Calculated properties

With r2SCAN, we obtain for monoclinic intermetallic Ag₂Zn₂InGa (space group Pm) a density of states within about 0.4 eV of the Fermi level of 0.286 states/eV per atom.